Task: estimate the r²SCAN result for a silver arsenide(0001) slab in #194 (4.8 Å thick film).
Answer: work function φ 4.46 eV

Q: What does PBE give for Br_Se in a sheet of vanadium diselenide (7.14% Br doping) (remark: doubtful)?
A: The work function φ is 5.02 eV.

Task: estimate the PBEsol result for a Co2HfSi2(100) slab in #139 (5.5 Å thick film).
Answer: work function φ 4.63 eV

Q: What does PBE give for the (101) surface of SrNi2As2 in I4/mmm (7.7 Å film)?
A: The work function φ is 4.28 eV.

Task: estimate the optB86b-vdW result for a sheet of HfZrTaSe6 in Cm (2 layers).
Answer: work function φ 5.12 eV

Task: estimate the PBE result for a (110) slab of gallium bismuthide (around 11 Å in thickness).
Answer: work function φ 3.98 eV

Q: What does RPBE give for a (10-10) slab of molybdenum monocarbide (thickness ~8 Å, As replacing the outermost C atoms)?
A: The work function φ is 4.78 eV.

Q: What does PBEsol give for the (010) surface of Zr3MoC4 in C2/m (8.1 Å film)?
A: The work function φ is 3.37 eV.